Crystal, Space group, Case, measured, Method, Remark, Formation enthalpy [eV per atom]
RuCaSrH6, F-43m, -, -, LDA, -, -0.75
CuFe4Hf5, P4/mmm, -, -, r2SCAN, -, -0.12
Ti2GeO6, C2/c, -, -, LDA, doubtful: it includes the strain energy of another functional's geometry, -2.72
VZrHfS6, P312, "two-dimensional structure, 1 layer thick", -, LDA, doubtful: it includes the strain energy of another functional's geometry, -1.38
TeAsI, P21/m, "two-dimensional structure, 1 layer thick", -, r2SCAN+D3(BJ), -, -0.16
Lu2ZrTiO7, Imma, -, -, revTPSS, -, -3.39
SnPb3Se4, I4/mmm, -, -, PBEsol, -, -0.51
ZrMoHfTaC2N2, C2/m, -, -, HSE06, doubtful: it includes the strain energy of another functional's geometry, -1.01
ReWS4, P-1, "two-dimensional structure, 1 layer thick", -, rev-vdW-DF2, doubtful: it includes the strain energy of another functional's geometry, -0.68
Ga4Au2ReMn, C2/m, -, -, PBEsol, -, -0.05
Al2Rh3W, P4/mmm, -, -, vdW-DF-cx, doubtful: it includes the strain energy of another functional's geometry, -0.72
GaCuZrSe3, Cmcm, -, -, MS1, doubtful: it includes the strain energy of another functional's geometry, -0.77
KLiNb2O6, R3, -, -, mBEEF, doubtful, -2.77
GaInBaO4, Imma, -, -, PBEsol+D3, doubtful: it includes the strain energy of another functional's geometry, -2.16
TaCs2Br6, P-3m1, -, -, LDA, doubtful: it includes the strain energy of another functional's geometry, -1.61
Zn3CdO4, R-3m, -, -, HSE06, doubtful: it includes the strain energy of another functional's geometry, -1.29
HgTl2SiSe4, I-42m, -, -, r2SCAN+rVV10, doubtful: it includes the strain energy of another functional's geometry, -0.47
ZnCd2MgTe3S, Cm, -, -, PBEsol, -, -0.55
BaPt2InSn, P21/m, -, -, HSE06, doubtful: it includes the strain energy of another functional's geometry, -0.86
BaZnSe2, P42/m, -, -, MACE-MPA-0 (machine-learned potential), -, -1.29
Nb5Ta8, P-1, -, -, HSE06, doubtful: it includes the strain energy of another functional's geometry, -0.01
Ga3Pd2NiMg3, P-62m, -, -, WC, doubtful: it includes the strain energy of another functional's geometry, -0.52
Pb3AgLa5, P63/mcm, -, -, r2SCAN+SOC, -, -0.71
Ga2Al2In2Te5Se, Cm, -, -, PET-OMAD-S+D3(BJ) (machine-learned potential), -, -0.27
IrTiGe, P-62m, -, -, r2SCAN, -, -0.78
NiCoRu6W8, Cmmm, -, -, SevenNet-l3i5 (machine-learned potential), -, 0.03
beta-calcium nitride, -, -, "Ca3N2 (Ia-3): formation enthalpy -431 kJ/mol (single crystal, 298 K)", MACE-MPA-0+D3(BJ) (machine-learned potential), -, -0.95
Fr2Te3, Cmc21, -, -, r2SCAN+D4, -, -0.86
Na4C4PN3, Fmm2, -, -, PBEsol, -, 0.13
Sc6Y2SbAs7, Imm2, -, -, r2SCAN, -, -1.57
NiPt2Mg, I4/mmm, -, -, r2SCAN+rVV10, doubtful: it includes the strain energy of another functional's geometry, -0.47
CaBaF2, R-3m, -, -, r2SCAN, -, -3.12